Formula & Space group & Method & B_0 [GPa] \\
\hline
CoTa & Cmcm, #63 & PBEsol & 249 \\